Simulation summary

Task: estimate the HSE06 result for cubic Ba₃PCl₃ (No. 221).
Answer: computed smallest direct gap 1.522 eV

As measured, PbS (Fm-3m) has a smallest direct gap of 0.41 eV (rocksalt, 300 K, direct).
Task: estimate the HSE06 result for galena (PbS) (Fm-3m).
Answer: computed smallest direct gap 0.865 eV

Task: estimate the HSE06 result for tetragonal ordered YSc₀.₅In₀.₅N₂ (No. 139) (at 3 gigapascals).
Answer: computed smallest direct gap 1.698 eV

Task: estimate the r2SCAN result for B2PAs (P-4m2) (at 4 GPa).
Answer: computed smallest direct gap 1.464 eV

Q: What does M05-2X give for LiCdInSe3 (Cm) (+2.4% biaxial strain in the (001) plane)?
A: The computed smallest direct gap is 4.191 eV.

Q: What does evGW0@r2SCAN give for tetragonal GaBP₂ (No. 115) (at 2 gigapascals)?
A: The computed smallest direct gap is 1.613 eV.

Task: estimate the PBEsol result for tetragonal BiAgOSe (No. 129).
Answer: computed smallest direct gap 0.575 eV

Task: estimate the PBEsol result for orthorhombic ordered SnMgS₁.₅Se₀.₅ (No. 25) (remark: doubtful: the gap is so narrow that the bands may be crossed or inverted).
Answer: computed smallest direct gap 0.143 eV